First-principles data

[r²SCAN] LaNi2Al5 in Immm, (100) surface, top layer LaNi2Al5, then LaNi2Al5: work function = 4.35 eV
[HSE06] Cu2ScGaO4 in P-3m1, Cu on Sc's site (remark: further charges may be stable): transition level above valence band (0/-1) = 0.33 eV, transition level below conduction band (0/-1) = 2.19 eV
[r2SCAN+rVV10 with HSE06 band edges] SrS3 in Aea2, Br incorporated on the S sublattice (BrS), site 8b at 0.14 0.17 0.64 (remark: further charges may be stable): transition level above valence band (0/-1) = 0.32 eV, transition level below conduction band (0/-1) = 1.70 eV
[r²SCAN] BiCuMgS3 in P2_1/m, (001) surface, top layer S, then S and Mg: computed gap at face = 0.76 eV
[r2SCAN with HSE06 band edges] Sr2MgMoO6 in I4/m, Sr vacancy (VSr) (remark: further charges may be stable): unpaired electrons (charge +2) = 0.00, unpaired electrons (charge -1) = 1, unpaired electrons (charge -2) = 0.00
[r²SCAN] Mn5Sn7 in I4mm, (101) surface, top layer a half layer of Sn, then Sn and, on the other side, top layer a half layer of Sn, then Mn: mean surface energy = 0.71 J/m², mean tensile surface stress averaged over directions = 0.8 N/m
[r2SCAN with HSE06 band edges] Y6WO12 in R-3, N incorporated on the O sublattice (NO), site 18f at 0.04 0.18 0.89: unpaired electrons (charge +3) = 0.00, unpaired electrons (charge +2) = 1, unpaired electrons (charge +1) = 0.00, unpaired electrons (charge -1) = 0.00
[r2SCAN with HSE06 band edges] M'-YTaO4 in P2/c, interstitial Ta: transition level above valence band (+2/+1) = 3.58 eV, transition level below conduction band (+2/+1) = 2.09 eV, transition level above valence band (+1/0) = 4.44 eV, transition level below conduction band (+1/0) = 1.24 eV, transition level above valence band (0/-1) = 4.73 eV, transition level below conduction band (0/-1) = 0.95 eV
[HSE06] monoclinic HfO2 in P2_1/c, N–Ti complex (NO–TiHf) (remark: shallow levels aren't counted): lowest stable charge = -3 e
[r²SCAN] Sc2Mo3Ge4 in Pnma, (001) surface, top layer 2 Sc, then Mo2Ge: work function = 3.69 eV
[r²SCAN] LaAgO2 in P6_3/mmc, (10-10) surface, top layer AgO2, then 2 La: outer atoms move out from slab middle (Ag) = -0.28 Å, outer atoms move out from slab middle (O) = -0.24 Å
[r2SCAN+rVV10 with HSE06 band edges] β-HgS in F-43m, O incorporated on the S sublattice (OS): transition level above valence band (+2/0) = 0.17 eV, transition level below conduction band (+2/0) = 0.22 eV
[r2SCAN with HSE06 band edges] ZnInGaO4 in R3m, Bi incorporated on the Zn sublattice (BiZn), in the growth that favours it most (remark: further charges may be stable): formation energy with Fermi level at valence band top (charge +3) = -3.19 eV, formation energy with Fermi level at valence band top (charge +2) = -2.55 eV, formation energy with Fermi level at valence band top (charge +1) = -1.41 eV, formation energy with Fermi level at valence band top (charge 0) = 1.57 eV
[r2SCAN+rVV10 with HSE06 band edges] Ba2BiInS5 in Cmc2_1, Co incorporated on the In sublattice (CoIn), in the growth that favours it most (remark: further charges may be stable): formation energy with Fermi level in mid gap = 0.27 eV
[r²SCAN] IrSbS0.5Te0.5 in P213, random alloy: formation energy = -0.48 eV per atom
[r2SCAN with HSE06 band edges] Li3BO3 in P2_1/c, native Li interstitial (Li_i), in the growth that favours it most: formation energy with Fermi level at valence band top (charge +1) = -3.51 eV
[r²SCAN] CuInSeS in I2_12_12_1, (011) surface, top layer Cu, then S, from the bulk band edges: ionization potential = 5.19 eV
[r²SCAN] LiB13C2 in Imma, (011) surface, top layer Li, then 2 B: outer atoms move out from slab middle (Li) = -0.19 Å
[r2SCAN+rVV10] Ba2TeSe5 in Cm, (001) surface, top layer Se, then Ba and, on the other side, top layer BaSe2, then Te: mean surface energy = 0.37 J/m², mean tensile surface stress averaged over directions = 0.5 N/m
[HSE06] chalcopyrite AgGaSe2, Se-on-Ga antisite defect (SeGa): transition level above valence band (+1/0) = 0.54 eV, transition level below conduction band (+1/0) = 0.86 eV, transition level above valence band (0/-1) = 0.78 eV, transition level below conduction band (0/-1) = 0.62 eV
[r²SCAN] LaS2 in Pnma: nearest neighbours (S–S) = 2.10 Å, nearest neighbours (La–S) = 2.91 Å
[r²SCAN] Cu2MnTi3S8 in R-3m, (0001) surface, top layer a half layer of Mn, then Cu: tensile surface stress averaged over directions = -0.6 N/m
[HSE06] FeSi-type RuSi, (110) surface, top layer Si, then RuSi, from the bulk band edges: ionization potential = 5.23 eV
[r2SCAN+rVV10 with HSE06 band edges] galena (PbS), Cl incorporated on the S sublattice (ClS), in the growth that favours it most (remark: further charges may be stable): formation energy with Fermi level at valence band top (charge +1) = -0.37 eV, formation energy with Fermi level at valence band top (charge 0) = 0.44 eV